First-principles data

Task: estimate the optB88-vdW//r2SCAN+rVV10 result for MoF6 adsorbed on a full inhibitor layer of acetylacetone (enol) (bound by Hacac → C5H7O2* + H*; 0.7 per nm²) on a-SiO2 slab with 4.1 surface OH per nm² (surface cell area 1.45 nm²) (remark: not checked against measurements; one patch of a glass that a learned potential made; the slab has a lower form).
Answer: molecular adsorption energy (negative if bound) -0.85 eV

Task: estimate the rev-vdW-DF2//r2SCAN+rVV10 result for HfCl4 adsorbed on a full inhibitor layer of 1,3-dimethylimidazol-2-ylidene (bound by IMe → C5H7N2* + ½ H2; 3.8 per nm²) on bare Ru(0001) surface (surface cell area 1.57 nm²) (remark: not checked against measurements).
Answer: molecular adsorption energy (negative if bound) -0.46 eV